{"formula": "CH3CH(CH3)OH* → CH3CH(CH3)O* + H* on Ru(0001) with 1.3 hfac ligands per nm² preadsorbed", "case": "1.59 nm² cell, hfac: hexafluoroacetylacetonate", "xc": "harmonic transition-state theory on optB88-vdW//rev-vdW-DF2", "remark": "the same calculation in rev-vdW-DF2 missed its lab check on clean surfaces' barriers; the barrier may be too high, as the path starts above the reactants' lowest state; may be too fast, as any rise to the separated fragments isn't counted", "log10 of the forward rate constant in s⁻¹ (200 °C)": 3.5, "log10 of the forward rate constant in s⁻¹ (300 °C)": 5.2, "log10 of the forward rate constant in s⁻¹ (400 °C)": 6.4}
{"formula": "surface reaction CH3CH(CH3)OH_ads → CH3CH(CH2)OH_ads + H_ads on Rh(111) with 9.9 × 10¹⁴ cm⁻² of preadsorbed F", "case": "A = 1.01 nm²", "xc": "harmonic transition-state theory on r²SCAN+rVV10//rev-vdW-DF2", "remark": "the same calculation in rev-vdW-DF2 missed its lab check on clean surfaces' barriers; the slab's lower magnetic state isn't used; may be too fast, as any rise to the separated fragments isn't counted", "log10 of the forward rate constant in s⁻¹ (200 °C)": 5.5, "log10 of the forward rate constant in s⁻¹ (300 °C)": 6.8, "log10 of the forward rate constant in s⁻¹ (400 °C)": 7.7}
{"formula": "CH3OH* → CH2OH* + H* on ethylbenzene-precovered Mo(321) (1.2 molecules/nm²)", "case": "1.67 nm² cell, PhEt: ethylbenzene", "xc": "harmonic transition-state theory on rev-vdW-DF2", "remark": "this method missed its lab check on clean surfaces' barriers", "log10 of the forward rate constant in s⁻¹ (200 °C)": 6.5, "log10 of the forward rate constant in s⁻¹ (300 °C)": 7.5, "log10 of the forward rate constant in s⁻¹ (400 °C)": 8.2, "log10 of the backward rate constant in s⁻¹ (300 °C, per site at unit coverages)": 0.7}
{"formula": "surface decomposition of CH3C(CH2)NCHCHN* to CH2C(CH2)NCHCHN* + H* on the Al termination of NiAl(100)", "xc": "harmonic transition-state theory on RPBE//rev-vdW-DF2", "log10 of the forward rate constant in s⁻¹ (200 °C)": 2.3, "log10 of the forward rate constant in s⁻¹ (300 °C)": 4.1, "log10 of the forward rate constant in s⁻¹ (400 °C)": 5.4, "log10 of the backward rate constant in s⁻¹ (300 °C, per site at unit coverages)": 0.3}
{"formula": "reaction N2* → 2 N* on Si-terminated tetragonal WSi2(112) precovered with 14.5 Si per nm²", "case": "A = 1.24 nm²", "xc": "harmonic transition-state theory on r²SCAN+rVV10//rev-vdW-DF2", "remark": "the same calculation in rev-vdW-DF2 missed its lab check on clean surfaces' barriers; the surface itself rearranges; the layer rearranges into a lower form than its reference; an adsorbed state may be short-lived; the barrier may be far too high, as the path may not begin at the reactant's lowest pose; the search may have missed a lower arrangement of the layer", "log10 of the forward rate constant in s⁻¹ (200 °C)": 1.0, "log10 of the forward rate constant in s⁻¹ (300 °C)": 2.3, "log10 of the forward rate constant in s⁻¹ (400 °C)": 3.3}
{"formula": "COH* → CO* + H* on Si/Ti-terminated Ti5Si3(0001)", "xc": "harmonic transition-state theory on RPBE//rev-vdW-DF2", "remark": "the program warned about an electronic state", "log10 of the forward rate constant in s⁻¹ (200 °C)": 12.0, "log10 of the forward rate constant in s⁻¹ (300 °C)": 12.2, "log10 of the forward rate constant in s⁻¹ (400 °C)": 12.4, "log10 of the backward rate constant in s⁻¹ (300 °C, per site at unit coverages)": -5.1}
{"formula": "the reaction Ir(EtCp)(cod)* → Ir(EtCp)* + cod* on Ir(111) precovered with 5.6 NH per nm²", "case": "1.61 nm² cell, cod: 1,5-cyclooctadiene", "xc": "harmonic transition-state theory on RPBE//rev-vdW-DF2", "remark": "the layer has a lower arrangement that the search missed; the search may have missed a lower arrangement of the layer; the path may rise further; only an estimate, as no saddle converged; may be too fast, as any rise to the separated fragments isn't counted; DFT didn't follow the whole path; the reactant is unbound in this method, so this means little", "log10 of the forward rate constant in s⁻¹ (200 °C)": -11.3, "log10 of the forward rate constant in s⁻¹ (300 °C)": -7.0, "log10 of the forward rate constant in s⁻¹ (400 °C)": -3.9}
{"formula": "the reaction TaBr5* → TaBr4* + Br* on Si-terminated TaSi2(10-12) precovered with 6.5 CH3 per nm²", "case": "1.53 nm² cell", "xc": "harmonic transition-state theory on rev-vdW-DF2", "remark": "this method missed its lab check on clean surfaces' barriers; the surface itself rearranges; the saddle has no imaginary mode on a rigid slab; the layer rearranges into a higher form than its reference, and a lower one may exist; getting through the layer probably has a higher barrier; may be too fast, as any rise to the separated fragments isn't counted", "log10 of the forward rate constant in s⁻¹ (200 °C)": 5.9, "log10 of the forward rate constant in s⁻¹ (300 °C)": 6.7, "log10 of the forward rate constant in s⁻¹ (400 °C)": 7.2}
{"formula": "ScBr3* → ScBr2* + Br* on Al/Sc-terminated Al3Sc(111) with 5.2 preadsorbed C2H5 per nm²", "case": "A = 1.16 nm²", "xc": "harmonic transition-state theory on RPBE//rev-vdW-DF2", "remark": "the layer rearranges into a higher form than its reference, and a lower one may exist; getting through the layer probably has a higher barrier; may be too fast, as any rise to the separated fragments isn't counted", "log10 of the forward rate constant in s⁻¹ (200 °C)": -7.5, "log10 of the forward rate constant in s⁻¹ (300 °C)": -4.0, "log10 of the forward rate constant in s⁻¹ (400 °C)": -1.7, "log10 of the reaction probability per collision from the gas (300 °C, if the layer doesn't block it)": -19.3}
{"formula": "SiBr3CH3* dissociation to SiBr2CH3* and Br* on Mo/Si-terminated t-MoSi2(110)", "xc": "harmonic transition-state theory on r²SCAN+rVV10//rev-vdW-DF2", "remark": "the same calculation in rev-vdW-DF2 missed its lab check on barriers; further bonds break past the saddle", "log10 of the forward rate constant in s⁻¹ (200 °C)": 9.0, "log10 of the forward rate constant in s⁻¹ (300 °C)": 9.7, "log10 of the forward rate constant in s⁻¹ (400 °C)": 10.1, "log10 of the backward rate constant in s⁻¹ (300 °C, per site at unit coverages)": 5.0, "log10 of the reaction probability per collision from the gas (300 °C)": 0.0}
{"formula": "dissociation of adsorbed MoBr4 into MoBr3* and Br* on Si-terminated Mo3Si(110) bearing 7.4 CH3 per nm²", "case": "A = 1.35 nm²", "xc": "harmonic transition-state theory on r²SCAN+rVV10//rev-vdW-DF2", "remark": "the same calculation in rev-vdW-DF2 missed its lab check on clean surfaces' barriers; the layer has a lower arrangement that the search missed; the barrier may be far too high, as the top wasn't joined to the reactant; no saddle, as the path falls straight to the products; may be too fast, as any rise to the separated fragments isn't counted", "log10 of the forward rate constant in s⁻¹ (200 °C)": 1.5, "log10 of the forward rate constant in s⁻¹ (300 °C)": 2.9, "log10 of the forward rate constant in s⁻¹ (400 °C)": 3.8}
{"formula": "the reaction CH3CH* → CH3C* + H* on Al/Ru-terminated RuAl(110)", "xc": "harmonic transition-state theory on RPBE//rev-vdW-DF2", "remark": "the saddle is mainly another motion than the bond's breaking", "log10 of the forward rate constant in s⁻¹ (200 °C)": 13.0, "log10 of the forward rate constant in s⁻¹ (300 °C)": 13.1, "log10 of the forward rate constant in s⁻¹ (400 °C)": 13.1, "log10 of the backward rate constant in s⁻¹ (300 °C, per site at unit coverages)": 3.3}
{"formula": "the reaction Al(CH3)2* → Al(CH3)* + CH3* on Al/Cu-terminated θ-CuAl2(101)", "xc": "harmonic transition-state theory on rev-vdW-DF2", "remark": "this method missed its lab check on barriers", "log10 of the forward rate constant in s⁻¹ (200 °C)": 6.3, "log10 of the forward rate constant in s⁻¹ (300 °C)": 7.3, "log10 of the forward rate constant in s⁻¹ (400 °C)": 7.9, "log10 of the backward rate constant in s⁻¹ (300 °C, per site at unit coverages)": 7.0}
{"formula": "the reaction Si2H6* → 2 SiH3* on Ru/Si-terminated CsCl-type RuSi(110) precovered with 14.4 Si per nm²", "case": "0.97 nm² cell", "xc": "harmonic transition-state theory on RPBE//rev-vdW-DF2", "remark": "the surface itself rearranges; the reactant is unbound in this method, so this means little", "log10 of the forward rate constant in s⁻¹ (200 °C)": -1.9, "log10 of the forward rate constant in s⁻¹ (300 °C)": 0.5, "log10 of the forward rate constant in s⁻¹ (400 °C)": 2.2}
{"formula": "adsorbed CH2C(C)CH splitting into adsorbed CH2CC and CH on the η2-CuAl(001) slab (Al/Cu-terminated, axes b < c < a)", "xc": "harmonic transition-state theory on rev-vdW-DF2", "remark": "this method missed its lab check on barriers", "log10 of the forward rate constant in s⁻¹ (200 °C)": -1.4, "log10 of the forward rate constant in s⁻¹ (300 °C)": 1.1, "log10 of the forward rate constant in s⁻¹ (400 °C)": 2.9, "log10 of the backward rate constant in s⁻¹ (300 °C, per site at unit coverages)": -0.6}
{"formula": "reaction AlH3(N(CH3)3)* → AlH2(N(CH3)3)* + H* on Al/Rh-terminated RhAl(110) precovered with 5.9 Cl per nm²", "case": "A = 1.01 nm²", "xc": "harmonic transition-state theory on RPBE//rev-vdW-DF2", "remark": "the layer rearranges into a higher form than its reference, and a lower one may exist; may be too fast, as any rise to the separated fragments isn't counted", "log10 of the forward rate constant in s⁻¹ (200 °C)": 12.4, "log10 of the forward rate constant in s⁻¹ (300 °C)": 12.5, "log10 of the forward rate constant in s⁻¹ (400 °C)": 12.6, "log10 of the reaction probability per collision from the gas (300 °C, if the layer doesn't block it)": 0.0}
{"formula": "surface step SiH3N(CH3)2(ads) → N(CH3)2(ads) + SiH3(ads) on Ni/Si-terminated NiSi(111) with a preadsorbed CH2CHCH2 coverage of 1.7 nm⁻²", "case": "A = 1.16 nm²", "xc": "harmonic transition-state theory on optB88-vdW//rev-vdW-DF2", "remark": "the same calculation in rev-vdW-DF2 missed its lab check on clean surfaces' barriers; an adsorbed state may be short-lived; may be too fast, as any rise to the separated fragments isn't counted", "log10 of the forward rate constant in s⁻¹ (200 °C)": 11.7, "log10 of the forward rate constant in s⁻¹ (300 °C)": 11.9, "log10 of the forward rate constant in s⁻¹ (400 °C)": 12.1}
{"formula": "reaction AlH(N(CH3)3)* → AlH* + N(CH3)3* on Al-terminated D023-ZrAl3(110)", "xc": "harmonic transition-state theory on r²SCAN+rVV10//rev-vdW-DF2", "remark": "the same calculation in rev-vdW-DF2 missed its lab check on barriers", "log10 of the forward rate constant in s⁻¹ (200 °C)": 5.4, "log10 of the forward rate constant in s⁻¹ (300 °C)": 6.9, "log10 of the forward rate constant in s⁻¹ (400 °C)": 7.9, "log10 of the backward rate constant in s⁻¹ (300 °C, per site at unit coverages)": 5.3}
{"formula": "dissociation of adsorbed TiI4 into adsorbed TiI3 and I on the Ti-covered, Al-terminated Al3Ti(110) surface (17.9 Ti nm⁻²)", "case": "A = 1.4 nm²", "xc": "harmonic transition-state theory on r²SCAN+rVV10//rev-vdW-DF2", "remark": "the same calculation in rev-vdW-DF2 missed its lab check on clean surfaces' barriers; may include the slab's own magnetism; the program warned about an electronic state; it may split as it lands; may be too fast, as any rise to the separated fragments isn't counted", "log10 of the forward rate constant in s⁻¹ (200 °C)": 12.8, "log10 of the forward rate constant in s⁻¹ (300 °C)": 12.8, "log10 of the forward rate constant in s⁻¹ (400 °C)": 12.7}
{"formula": "the reaction SiH2OC(CH3)(CHC(CH3)(O))* → acac* + SiH2* on Pt(111)", "case": "acac: acetylacetonate", "xc": "harmonic transition-state theory on optB88-vdW//rev-vdW-DF2", "remark": "the same calculation in rev-vdW-DF2 missed its lab check on barriers", "log10 of the forward rate constant in s⁻¹ (200 °C)": 6.5, "log10 of the forward rate constant in s⁻¹ (300 °C)": 7.9, "log10 of the forward rate constant in s⁻¹ (400 °C)": 8.9, "log10 of the backward rate constant in s⁻¹ (300 °C, per site at unit coverages)": 12.1}
{"formula": "the reaction HfH(NH2)(Cp)* → Hf(NH2)(Cp)* + H* on Hf/N-terminated HfN(100)", "xc": "harmonic transition-state theory on r²SCAN+rVV10//rev-vdW-DF2", "remark": "the same calculation in rev-vdW-DF2 missed its lab check on barriers", "log10 of the forward rate constant in s⁻¹ (200 °C)": 2.8, "log10 of the forward rate constant in s⁻¹ (300 °C)": 4.6, "log10 of the forward rate constant in s⁻¹ (400 °C)": 5.9, "log10 of the backward rate constant in s⁻¹ (300 °C, per site at unit coverages)": 8.5}
{"formula": "the reaction Co(EtCp)2* → Co(cyclo[C(CHCH3)CHCHCHCH])(EtCp)* + H* on Si-terminated CoSi2(111) precovered with 5.4 Cl per nm²", "case": "1.49 nm² cell", "xc": "harmonic transition-state theory on optB88-vdW//rev-vdW-DF2", "remark": "the same calculation in rev-vdW-DF2 missed its lab check on clean surfaces' barriers; includes a transfer of charge that depends on the cell, and is probably overstated; may be too fast, as any rise to the separated fragments isn't counted", "log10 of the forward rate constant in s⁻¹ (200 °C)": 0.7, "log10 of the forward rate constant in s⁻¹ (300 °C)": 2.9, "log10 of the forward rate constant in s⁻¹ (400 °C)": 4.4}